Nb3Co2NiSi3 in Pnma, (0 2 1) facet / r2SCAN / WF 3.9 eV
TaNi5Be2 in P4/mmm, (1 1 1) facet, without spin polarization / r2SCAN / WF 4.6 eV
K2F in P63/mmc, (10-13) facet / r2SCAN / WF 2.1 eV
Sc2Fe3Al in P63/mmc, (0001) facet / r2SCAN / WF 3.4 eV
BaNiP in P63/mmc, (10-12) surface, no spin / r2SCAN / WF 2.8 eV
Nb3Ru in Fm-3m, (2 1 1) facet / r2SCAN+rVV10 / WF 3.9 eV
Sc3PtIn2 in P-3m1, (11-20) facet / r2SCAN / WF 4.1 eV
CuAl2-type Cr2B, (1 0 1) facet, without spin polarization / r2SCAN / WF 4.2 eV [lab value: Cr2B (phase not stated): work function = 2.46 eV (thermionic emission)]
RhIr2S4 in C2/m, (100) surface / r2SCAN+rVV10 / WF 5.7 eV
Ta2Si in I4/mcm, (1 1 2) facet / r2SCAN / WF 4.1 eV
Ca2ScO3 in Immm, (0 1 0) facet / r2SCAN / WF 3.0 eV
Ca2Ir in Fm-3m, (331) surface / r2SCAN+rVV10 / WF 2.9 eV
Ag4PbHgZn4(AsO4)6 in C2, (100) surface / r2SCAN / WF 7.3 eV
RhAuSn4 in P4/mmm, (101) surface / r2SCAN / WF 4.3 eV
arsenopyrite-type RhSb2, (0 0 1) facet / r2SCAN+rVV10 / WF 4.7 eV
Sr3Mg3Al8 in Immm, (013) surface / r2SCAN / WF 3.0 eV